At the PBE0-D3(BJ) on a saddle from the learned potential OrbMol-v2 level, the gas-phase ligand exchange In(C2H5)2(CH3) + Zn(C2H5)2 → In(C2H5)3 + Zn(C2H5)(CH3) (remark: not checked against measurements; DFT didn't confirm this saddle) shows a singlet transition-state energy without ZPE relative to the free reactants of -31.0 kJ mol⁻¹.
At the r²SCAN-D4 on a saddle from the learned potential OrbMol-v2 level, Rh(NH2)3F3 + NH3 → Rh(NH2)4F2 + HF (gas-phase protonolysis) (remark: not checked against measurements; DFT didn't confirm this saddle; spin-contaminated) shows a TS electronic energy relative to isolated reactants (doublet surface) of 67.4 kJ mol⁻¹.
At the PBE0-D3(BJ) on a saddle from the learned potential OrbMol-v2 level, the gas-phase reaction Ti(N(CH3)2)4 + SiH3NHSiH3 → Ti(N(SiH3)2)(N(CH3)2)3 + HN(CH3)2 (second reactant: a molecular model of an imide bridge; surface modeled: silicon nitride) (remark: not checked against measurements; DFT didn't confirm this saddle) shows an electronic energy of the transition state for step 1 of 2 on the singlet pathway relative to the separated reactants of 10.3 kJ mol⁻¹.
According to r²SCAN-D4 on a saddle from the learned potential OrbMol-v2, the gas-phase oxidative addition Pt(CH3)2(CO)2 + N2H4 → Pt(CH3)2(NH2)2(CO)2 (remark: not checked against measurements; DFT didn't confirm this saddle) has a singlet transition-state energy without ZPE relative to the free reactants of 294.5 kJ mol⁻¹.
At the r²SCAN-D4 on a saddle from the learned potential OrbMol-v2 level, the oxidative addition reaction NiCl2 + SiHCl3 → NiH(SiCl3)Cl2 in the gas phase (remark: not checked against measurements; DFT didn't confirm this saddle; a far lower saddle may exist) shows a transition-state electronic energy relative to the separated reactants (quintet path, step 1 of 2) of 406.7 kJ/mol and a transition-state electronic energy relative to the separated reactants (quintet path, step 2 of 2) of 354.3 kJ/mol.
At the PW6B95-D3(BJ) on a saddle from the learned potential OrbMol-v2 level, the gas-phase abstraction by atomic Cl from Co(tmeda)Cl2, giving Co(CH3N(CH2)CH2CH2N(CH3)CH3)Cl2 and HCl (tmeda: tetramethylethylenediamine) (remark: not checked against measurements; DFT didn't confirm this saddle) shows an E(TS) − E(separated reactants), triplet path of 1.6 kJ mol⁻¹.
At the PBE0-D3(BJ) on a saddle from the learned potential OrbMol-v2 level, the gas-phase silylation Ta(CH3)3Cl2 + Si2H6 → Ta(SiH3)(CH3)2Cl2 + SiH3CH3 (remark: not checked against measurements; DFT didn't confirm this saddle) shows a singlet transition-state energy without ZPE relative to the free reactants of 116.0 kJ mol⁻¹.
At the PBE0-D3(BJ) on a saddle from the learned potential OrbMol-v2 level, the gas-phase formation of Mo(CH2CHCH2)3(C2H5) and Zn(CH2CHCH2)(C2H5) from Mo(CH2CHCH2)4 and Zn(C2H5)2 via ligand exchange (remark: not checked against measurements; DFT didn't confirm this saddle) shows a singlet transition-state energy without ZPE relative to the free reactants of 117.6 kJ mol⁻¹.